amorphous In-Ga-Zn oxide (In:Ga:Zn = 3:2:1), In atom (bonded to 6 O; 3.87 Å from the defect) at interstitial H (charge -1; as a hydroxyl; nearest metals Ga at 2.4 Å, In at 2.8 Å, In at 3.0 Å, In at 3.2 Å and Ga at 3.2 Å)
functional: HSE06 on r²SCAN geometries
remark: such values missed their lab check, which had only other elements; a learned potential made the glass; it may ionize in a larger cell; metals trap two of the electrons, and in HSE06 such forms are almost never as stable as charge +1; includes a lasting rearrangement of the glass
quadrupole coupling C_Q of ¹¹⁵In: 198 MHz

otherwise H-covered Ge(001)-2×1, reaction SiH3Cl(g) → SiH2Cl* + H* (dissociative adsorption; SiH2Cl goes to the Ge atom and H to the Sn atom) at the two atoms of one dimer (bare Ge and bare Sn), 2.56 nm² cell
functional: HSE06-D3(BJ)//r²SCAN+rVV10
remark: not checked against measurements
adsorption energy before reaction (negative if bound): -0.59 eV
reaction energy (from the separated reactants to the product): -1.52 eV

bare Ge(100) slab with p(2×2) dimer buckling, N atom (in C8H24N4Ta; bonded to 2 C and Ta; N-C 1.44 to 1.46 Å, N-Ta 2.00 Å; one of 3 alike) of reacted Ta(NMe2)5 (split into C8H24N4Ta (on Ge) and C2H6N (on Ge)), coverage 0.78 per nm²
functional: HSE06 ΔSCF on r²SCAN+rVV10 geometries
remark: its lab check passed, but had no case like this; other products may be lower
core-level N 1s binding energy (from the vacuum level of the adsorbate-free surface, calibrated to one measured line): 403.03 eV

wurtzite AlN (P63mc), Be on Al's site next to a vacancy of Al, charge -1, spin 3/2, about Cs symmetry, nucleus: Be with 4 N at 1.76 to 1.83 Å, part of the defect, 1.76 Å from the atom with the most spin
functional: DFT-HSE06
remark: a state with opposed spins is lower; the ground state is unsure
principal ⁹Be hyperfine value (smallest in size): 0.71 MHz
principal ⁹Be hyperfine value (middle in size): 1.52 MHz
principal ⁹Be hyperfine value (largest in size): 1.97 MHz

dopant–vacancy pair (Fe on Ti, vacancy on O) at the 180° domain wall parallel to (110) in tetragonal PbTiO3, with a and b clamped to SrTiO3, charge +1, defect at (0.5, 0.5, 0.5) and (0.5, 0.5, 0) of the non-polar parent's cell, one defect per 91 Å² of wall
functional: HSE06 on r²SCAN+rVV10 geometries
remark: not checked against measurements; uncorrected for its images' field, which can attract the wall
size of its energy difference between the two domains: 0.357 eV

hydroxylated monoclinic HfO2(-111), with 2.3 terminal OH and 2.3 bridging OH per nm², reaction O-Si(OEt)3* + H2O → O-Si(OH)(OEt)2* + EtOH (co-reactant's ligand exchange; following O-H* + Si(OEt)4 → O-Si(OEt)3* + EtOH; the grafted Si is bonded to two O of the surface), 1.31 nm² cell
functional: ωB97M-V//r²SCAN+rVV10
remark: not checked against measurements; other bonds change too
reaction energy (from the separated reactants to the separated products): 0.36 eV
reaction energy (from the separated reactants to the adsorbed products, before desorption): -0.06 eV
desorption energy of the gaseous product: 0.42 eV

β-Si3N4(0001) with 6.0 NH2 and 6.0 NH per nm², reaction N-H* + BF3 → N-BF2* + HF (first ligand exchange), 1.50 nm² cell
functional: r²SCAN+rVV10
remark: this method missed its lab check on barriers; a lower path may exist
activation barrier (from the adsorbed state): 1.62 eV
transition-state energy (relative to the separated reactants): 0.15 eV
reverse barrier (from the adsorbed products): 0.43 eV

single Ni adatom at an A step (with a square microfacet) of Ti(0001)
functional: RPBE
remark: the same calculation in r2SCAN+rVV10 missed its lab check on barriers
hopping barrier on the upper terrace: 0.177 eV
hopping barrier along the step's foot: 0.377 eV
barrier for descending the step by a hop, from its upper edge: 1.112 eV
Ehrlich-Schwoebel barrier by a hop (descent saddle less terrace saddle): 0.886 eV
barrier for descending the step by exchange, from its upper edge: 0.548 eV
Ehrlich-Schwoebel barrier by exchange (descent saddle less terrace saddle): 0.322 eV

corundum (Al2O3), Ca–Ge complex (Ca_Al–Ge_Al), charge +1, spin 1/2, about C1 symmetry, nucleus: Al with 6 O at 1.84 to 1.98 Å, 1.87 Å from the atom with the most spin
functional: DFT-HSE06
remark: the isotropic part lacks core polarization
isotropic ²⁷Al hyperfine coupling a: -11.6 MHz
axial ²⁷Al hyperfine coupling b (A∥ = a + 2b): 0.75 MHz

gas-phase dissociative electron attachment e⁻ + ZrCl2(OMe)2 → ZrCl2(OMe)⁻ + OCH3
functional: CCSD(T)//ωB97X-D3(BJ)
remark: not checked against measurements
thermochemical threshold energy at 0 K: 4.02 eV

threefold-coordinated Ga atom with one dangling bond and three N neighbours, near the interface between SiO2 and the polar faces of GaN, 0.7 Å into the GaN from interface 1, the Ga face, (0001), of GaN against SiO2, total charge 0, reaction: among the atoms of Ga• + H2S, a step that breaks Ga-O, Ga-O and S-H and forms Ga-H and Ga-S
functional: r²SCAN+rVV10
remark: one path at one site in one model; not checked against measurements
reaction energy (final less initial state): -1.12 eV

HfZrO4 (Pc), F–Si complex (F_O–Si_Hf), polar orthorhombic phase, Hf and Zr in alternate (001) planes, charge +1, at a 3-fold site of O, C1 symmetry, atom: the defect's F, with 1 Hf and 1 Zr as neighbours
functional: DFT-r2SCAN
on-site force constant (stiffest axis, with all other atoms held): 14.4 eV/Å²
on-site force constant (middle axis, with all other atoms held): 6.48 eV/Å²
on-site force constant (softest axis, with all other atoms held): 3.38 eV/Å²

CF2 adsorbed on fluorinated wurtzite ZnO(0001), with 5.6 bridging F per nm², coverage 0.92 per nm², intact
functional: r²SCAN+rVV10
remark: the slab has an unscreened polarization field; a bond of the surface opens
net Bader charge on the adsorbate: -0.01 e
vacuum level shift on adsorption: 0.31 eV

amorphous In-Ga-Zn oxide (In:Ga:Zn = 10:1:1), O atom (bonded to 2 In and 1 Ga; 3.59 Å from the defect) at an O vacancy with one H 2.7 Å away (charge -1; as H on metal; the missing O was bonded to 3 In; the metals nearest to the vacant site are Ga at 1.6 Å, In at 2.1 Å, In at 2.1 Å, In at 2.2 Å and In at 3.9 Å)
functional: DFT-r2SCAN
remark: not checked against measurements; a learned potential made the glass; it may ionize in a larger cell; metals trap two of the electrons, and in HSE06 such forms are almost never as stable as charge +1; without the cell's charged background, about 0.2 eV higher per unit of positive charge; with the core hole its sign may differ
initial-state O 1s binding-energy shift (relative to its element's mean in the defect-free film): 0.15 eV
initial-state O 1s binding-energy shift (relative to the same atom without the defect): -0.01 eV

amorphous indium niobium oxide (In:Nb = 5:1 in atomic ratio) with interstitial hydrogen, 12 sampled sites that can trap electrons, Fermi level at the conduction band minimum
functional: DD-PBE0
remark: a learned potential made the glass; not checked against measurements; single trapped electrons weren't searched, and may be lower in hybrids
share of sites whose stable charge is +1: 75 %
share of sites whose stable charge is -1: 25 %

RuAl(110), terrace coverage 6.0 Cl/nm², etch step *RuCl3 + *Cl → RuCl4(g) (the Ru is an adatom, and takes Cl from the terrace), 1.00 nm² cell
functional: r²SCAN+rVV10
remark: not checked against measurements; r2SCAN+rVV10's magnetism here may be an artefact
reaction energy (to the adsorbed products, before desorption): -0.17 eV

Pt at the Σ7 symmetric tilt grain boundary with [0001] tilt axis and (21-30) boundary plane in hcp Ru, substituting for Ru 2.1 Å from the boundary plane, one solute atom per 0.61 nm²
functional: DFT-r2SCAN
remark: this method missed its lab check
segregation energy from a substitutional site in bulk Ru (negative if bound): -0.15 eV

hydroxylated rutile SnO2(110) with surface densities of 4.7 terminal and 4.7 bridging OH per nm², O atom (in HOZn; bonded to H and Zn; accepting an H bond from O) of the adsorbed product of the step O-ZnEt* + H2O → O-Zn(OH)* + C2H6 (earlier: ZnEt2 binds at O-H and loses Et as C2H6), coverage 0.78 per nm²
functional: HSE06 ΔSCF on r²SCAN+rVV10 geometries
remark: not checked against measurements; the product may have lower forms
core-level O 1s binding-energy shift (relative to O bonded to 2 H in gaseous H2O): -3.67 eV

amorphous 2:3:1 indium-gallium-zinc oxide, O atom (bonded to 2 Ga and 1 Zn at 1.87 to 1.94 Å), defect-free, quenched sample 4
functional: LAK on r²SCAN geometries
remark: such values missed their lab check; a learned potential made the glass; the sign means little, as η is near 1
quadrupole coupling C_Q of ¹⁷O: 5.19 MHz

α-quartz SiO2 (P3221), S on O's site next to Sn on Si's site, charge -1, spin 1/2, about C1 symmetry, nucleus: O with 2 Si at 1.60 to 1.62 Å, 4.34 Å from the atom with the most spin
functional: DD-PBE0 on HSE06 geometries
isotropic ¹⁷O hyperfine coupling a: -4.76 MHz
axial ¹⁷O hyperfine coupling b (A∥ = a + 2b): -1.12 MHz
quadrupole coupling eQVzz/h of ¹⁷O: -4.62 MHz
net spin on the atom (in its Voronoi cell): 0.006 electrons

amorphous gallium zinc oxide with an atomic Ga:Zn ratio of 5:1, O atom (bonded to 1 Ga and 2 Zn; 2.89 Å from the defect) at an O vacancy holding two H (charge 0; as two H on metals; the missing O was bonded to 3 Ga; nearest metals Ga at 1.7 Å, Ga at 1.9 Å, Ga at 2.0 Å, Ga at 3.2 Å and Zn at 3.2 Å)
functional: LAK on r²SCAN geometries
remark: such values missed their lab check; a learned potential made the glass; includes a lasting rearrangement of the glass
quadrupole coupling C_Q of ¹⁷O: 4.42 MHz

diffusion of the interstitial O along the coincidence interface of Si-terminated CoSi2(111) with Si-terminated 3C-SiC(111), matched at 9:13 surface cells, rotated by 13.9°, SiC strained by 1.5% and 1.5%
functional: RPBE
remark: the same calculation in r2SCAN missed its lab check; an idealized interface; some host atoms leave their sites in the lowest form
segregation energy from the same defect in bulk CoSi2 (negative if bound): -1.96 eV

SiC (P63mc), Sc on Si's site at the C core of the basal 90° Shockley partial, 4H polytype, Burgers vector 1/3⟨1-100⟩, line along ⟨11-20⟩, glide plane (0001), core structure: glide set, with the double-period reconstruction, one defect per 12.3 Å of line
functional: DFT-r2SCAN
distance from Sc to its nearest atom (in the bulk, charge -1): 2.11 Å
Löwdin charge of Sc (in the bulk, charge -1): 1.06 e

wurtzite GaN (P63mc), Pd incorporated on the Ga sublattice (Pd_Ga), neutral, 3 unpaired electrons
functional: DFT-r2SCAN
distance from Pd to N (the 4 nearest N): 2.10 Å
stretching force constant between Pd and N (the 4 nearest N): 6.3 eV/Å²

Si(CH3)3(OC(CH3)(CHC(CH3)(O)))* → Si(CH3)2(OC(CH3)(CHC(CH3)(O)))* + CH3* on the Pt(111) surface
functional: optB88-vdW//rev-vdW-DF2
remark: not checked against measurements
reaction energy (each species adsorbed separately): -1.05 eV

orthorhombic IrSi (Pnma), vacancy-mediated migration of Cr, on Ir's site, paired with a vacancy of Ir, axes b < a < c
functional: DFT-r2SCAN
remark: not checked against measurements; activation energies built on it missed their lab check
migration barrier (along [010]): 3.18 eV
upper bound on the migration barrier (in all three dimensions): 3.21 eV
top of the highest hop in which the guest moves (above the lowest guest-vacancy pair): 3.18 eV

β-Ga2O3 (C2/m), Be on Ga's site next to Si on Ga's site, charge 0, at a 4-fold site of Ga, C1 symmetry, atom: the defect's Be, with 4 O as neighbours
functional: DFT-r2SCAN
single-atom (Einstein) wavenumber (stiffest axis, with all other atoms held): 637 cm-1
single-atom (Einstein) wavenumber (middle axis, with all other atoms held): 570 cm-1
single-atom (Einstein) wavenumber (softest axis, with all other atoms held): 487 cm-1

hydroxylated (-111) face of monoclinic-phase ZrO2 with bridge-bonded OH at an areal density of 4.5 nm⁻², band of the bend of OH bonded to Hf and Zr (mixed with the Hf-O stretch of O bonded to Hf and Zr; bend of OH bonded to Zr; the 2nd highest in wavenumber of 3 such; one mode per cell) at the reacting site after the step O-HfCl3* + H2O → O-HfCl2(OH)* + HCl (earlier: HfCl4 binds at O-H and loses Cl as HCl), 1.3 nm² cell
functional: rev-vdW-DF2
remark: not checked against measurements; the product may have lower forms
infrared intensity (per cell, field normal to the surface): 120 km/mol

amorphous 2:1:3 indium-gallium-zinc oxide, In atom (bonded to 6 O; 3.95 Å from the defect) at an O vacancy holding one H (charge +1; as H on metal; the missing O was bonded to 2 In and 2 Zn; nearest metals Zn at 2.0 Å, In at 2.1 Å, In at 2.4 Å, Zn at 2.5 Å and Zn at 3.5 Å)
functional: DFT-r2SCAN
remark: such values missed their lab check, which had only other elements; a learned potential made the glass
quadrupole coupling C_Q of ¹¹⁵In: 144 MHz
field-gradient asymmetry η: 0.41

HfH3(CH3O) + H2 → HfH4 + CH3OH (gas-phase protonolysis)
functional: ωB97X-D3(BJ)
Hf-O distance (reacting bond in the first reactant): 1.88 Å
Hf-O Mayer bond order (reacting bond in the first reactant): 1.14
Hirshfeld charge on the Hf in the first reactant: 0.73 e
H-H distance (reacting bond in the second reactant): 0.76 Å
H-H Mayer bond order (reacting bond in the second reactant): 1.00

clean Rh(111), ordered monolayer of the sulfonic acid C6H6O3S (R-SO3H → RSO3* + ½ H2, R = phenyl), 4.02 molecules per nm², 2 per cell
functional: rev-vdW-DF2
remark: not checked against measurements
reaction energy per molecule (from the uncoated surface and the gas, negative if favourable): -1.48 eV
reaction energy per area (from the uncoated surface and the gas, negative if favourable): -6.0 eV/nm²
work function of the uncoated surface: 5.45 eV

Mo(110) with 0.5 ML O in threefold hollows, (2×1), one impact of a neutral 15 eV Ar atom, incident along the normal, on a line that passes 0.97 Å from Mo 0.1 Å below the top and 1.70 Å from Mo at the top, slab at 0 K, depths below the host's highest atom, negative above it
functional: r²SCAN molecular dynamics
remark: one trajectory, not a mean
gain in potential energy (at 1.3 fs): -0.03 eV
gain in potential energy (at 8.9 fs): -0.02 eV
gain in potential energy (at 16.6 fs): 0.22 eV
gain in potential energy (at 24.4 fs): 1.41 eV
gain in potential energy (at 33 fs): 7.24 eV
gain in potential energy (at 37.4 fs): 9.95 eV